First-principles data

Compound, Symmetry, Method, Result
BaLaBiO4, Imma, r²SCAN, Ba-site Vzz -1.38 ×10²¹ V/m²; electric field gradient asymmetry η at the barium nucleus 0.63; absolute value of eQV_zz/h at the barium nucleus 7.88 MHz; highest NQR transition frequency for Ba 4.19 MHz; La-site Vzz -22.3 ×10²¹ V/m²; electric field gradient asymmetry η at the lanthanum nucleus 0.09
AlMoO4, Cmmm, r2SCAN+U, Al-site Vzz -1.21 ×10²¹ V/m²; electric field gradient asymmetry η at the aluminum nucleus 0.96; absolute value of eQV_zz/h at the aluminum nucleus 4.29 MHz; highest NQR transition frequency for Al 1.14 MHz; Mo-site Vzz -2.18 ×10²¹ V/m²; electric field gradient asymmetry η at the molybdenum nucleus 0.03
SrZr(PO4)2, C2/m, r²SCAN, Sr-site Vzz -6.18 ×10²¹ V/m²; electric field gradient asymmetry η at the strontium nucleus 0.72; absolute value of eQV_zz/h at the strontium nucleus 45.6 MHz; highest NQR transition frequency for Sr 7.26 MHz; Zr-site Vzz -8.76 ×10²¹ V/m²; electric field gradient asymmetry η at the zirconium nucleus 0.37
SrPdCuGa2, P4/nmm, r²SCAN, Sr-site Vzz -0.36 ×10²¹ V/m²; electric field gradient asymmetry η at the strontium nucleus 0.00; absolute value of eQV_zz/h at the strontium nucleus 2.65 MHz; highest NQR transition frequency for Sr 0.442 MHz; Pd-site Vzz 2.18 ×10²¹ V/m²; electric field gradient asymmetry η at the palladium nucleus 0.00
C6H11NO3S, C2, r2SCAN+rVV10, N-site Vzz -8.28 ×10²¹ V/m²; electric field gradient asymmetry η at the nitrogen nucleus 0.31; absolute value of eQV_zz/h at the nitrogen nucleus 4.09 MHz; highest NQR transition frequency for N 3.39 MHz; S-site Vzz -26.4 ×10²¹ V/m²; electric field gradient asymmetry η at the sulfur nucleus 0.62
Mg4Pd2PtAu, R-3m, r²SCAN, Pd-site Vzz 0.07 ×10²¹ V/m²; electric field gradient asymmetry η at the palladium nucleus 0.00; absolute value of eQV_zz/h at the palladium nucleus 1.07 MHz; highest NQR transition frequency for Pd 0.321 MHz
Zr2Zn3Al3, Pmmm, r²SCAN, Zr-site Vzz -0.83 ×10²¹ V/m²; electric field gradient asymmetry η at the zirconium nucleus 0.90; absolute value of eQV_zz/h at the zirconium nucleus 3.53 MHz; highest NQR transition frequency for Zr 0.949 MHz
YSnF7, P21/c, r²SCAN, Y-site Vzz -4.07 ×10²¹ V/m²; electric field gradient asymmetry η at the yttrium nucleus 0.40; Sn-site Vzz -1.63 ×10²¹ V/m²; electric field gradient asymmetry η at the tin nucleus 0.32
Ag2MnSbS4, Pmn21, r²SCAN, Sb-site Vzz -4.75 ×10²¹ V/m²; electric field gradient asymmetry η at the antimony nucleus 0.05; absolute value of eQV_zz/h at the antimony nucleus 62.3 MHz; highest NQR transition frequency for Sb 18.7 MHz
Nb2OsPtSn2, I-42d, r²SCAN, Nb-site Vzz -3.10 ×10²¹ V/m²; electric field gradient asymmetry η at the niobium nucleus 0.77; absolute value of eQV_zz/h at the niobium nucleus 24.0 MHz; highest NQR transition frequency for Nb 3.80 MHz; Sn-site Vzz -4.24 ×10²¹ V/m²; electric field gradient asymmetry η at the tin nucleus 0.82
Pt2Te, Cmcm, r2SCAN+rVV10, Te-site Vzz -13.7 ×10²¹ V/m²; electric field gradient asymmetry η at the tellurium nucleus 0.33
Li4Y3NpSe8, R-3m, r²SCAN, Y-site Vzz 0.78 ×10²¹ V/m²; electric field gradient asymmetry η at the yttrium nucleus 0.24
Pb2ZnO2Br2, C2/m, r2SCAN+rVV10, O-site Vzz 2.90 ×10²¹ V/m²; electric field gradient asymmetry η at the oxygen nucleus 0.57; absolute value of eQV_zz/h at the oxygen nucleus 1.79 MHz; highest NQR transition frequency for O 0.509 MHz; Br-site Vzz 5.14 ×10²¹ V/m²; electric field gradient asymmetry η at the bromine nucleus 0.02
K3Ca2MoO6, C2/m, r2SCAN+U, Ca-site Vzz 3.43 ×10²¹ V/m²; electric field gradient asymmetry η at the calcium nucleus 0.23; absolute value of eQV_zz/h at the calcium nucleus 3.39 MHz; highest NQR transition frequency for Ca 0.722 MHz; Mo-site Vzz 5.84 ×10²¹ V/m²; electric field gradient asymmetry η at the molybdenum nucleus 0.18
Sr2Pt5Ge4, Fmmm, r²SCAN, Sr-site Vzz 2.70 ×10²¹ V/m²; electric field gradient asymmetry η at the strontium nucleus 0.92; absolute value of eQV_zz/h at the strontium nucleus 19.9 MHz; highest NQR transition frequency for Sr 3.08 MHz; Ge-site Vzz -8.52 ×10²¹ V/m²; electric field gradient asymmetry η at the germanium nucleus 0.53
BaCoP, P4/nmm, r2SCAN+rVV10, Ba-site Vzz -12.0 ×10²¹ V/m²; electric field gradient asymmetry η at the barium nucleus 0.00; absolute value of eQV_zz/h at the barium nucleus 68.4 MHz; highest NQR transition frequency for Ba 34.2 MHz; Co-site Vzz -2.79 ×10²¹ V/m²; electric field gradient asymmetry η at the cobalt nucleus 0.00
VRu2Ir6, C2/m, r²SCAN, V-site Vzz 0.51 ×10²¹ V/m²; electric field gradient asymmetry η at the vanadium nucleus 0.80; absolute value of eQV_zz/h at the vanadium nucleus 0.644 MHz; highest NQR transition frequency for V 0.129 MHz; Ru-site Vzz 1.89 ×10²¹ V/m²; electric field gradient asymmetry η at the ruthenium nucleus 0.93
Tl2BaMo2O8, R-3m, r²SCAN, Tl-site Vzz -7.83 ×10²¹ V/m²; electric field gradient asymmetry η at the thallium nucleus 0.00; Ba-site Vzz -20.3 ×10²¹ V/m²; electric field gradient asymmetry η at the barium nucleus 0.00; absolute value of eQV_zz/h at the barium nucleus 116 MHz; highest NQR transition frequency for Ba 58.1 MHz
Na3Tl5I8, R-3m, r2SCAN+rVV10, Na-site Vzz -0.08 ×10²¹ V/m²; electric field gradient asymmetry η at the sodium nucleus 0.78; absolute value of eQV_zz/h at the sodium nucleus 0.200 MHz; highest NQR transition frequency for Na 0.110 MHz
FeCo2GaN, P4/mmm, r²SCAN, Ga-site Vzz 1.20 ×10²¹ V/m²; electric field gradient asymmetry η at the gallium nucleus 0.00; absolute value of eQV_zz/h at the gallium nucleus 4.94 MHz; highest NQR transition frequency for Ga 2.47 MHz; N-site Vzz 0.14 ×10²¹ V/m²; electric field gradient asymmetry η at the nitrogen nucleus 0.00
Ba2Zn3Al4Ge, P-4m2, r²SCAN, Ba-site Vzz -4.24 ×10²¹ V/m²; electric field gradient asymmetry η at the barium nucleus 0.44; absolute value of eQV_zz/h at the barium nucleus 24.2 MHz; highest NQR transition frequency for Ba 12.5 MHz; Ge-site Vzz -8.23 ×10²¹ V/m²; electric field gradient asymmetry η at the germanium nucleus 0.00
LaAuGa5, P4/mmm, r²SCAN, La-site Vzz 0.59 ×10²¹ V/m²; electric field gradient asymmetry η at the lanthanum nucleus 0.00; absolute value of eQV_zz/h at the lanthanum nucleus 2.95 MHz; highest NQR transition frequency for La 0.633 MHz
Nb3AsTe3, P63/m, r²SCAN, Nb-site Vzz -1.22 ×10²¹ V/m²; electric field gradient asymmetry η at the niobium nucleus 0.53; absolute value of eQV_zz/h at the niobium nucleus 9.42 MHz; highest NQR transition frequency for Nb 1.53 MHz; As-site Vzz 0.26 ×10²¹ V/m²; electric field gradient asymmetry η at the arsenic nucleus 0.00
Ca2Al3, Fdd2, r²SCAN, Ca-site Vzz 0.71 ×10²¹ V/m²; electric field gradient asymmetry η at the calcium nucleus 0.98; absolute value of eQV_zz/h at the calcium nucleus 0.698 MHz; highest NQR transition frequency for Ca 0.134 MHz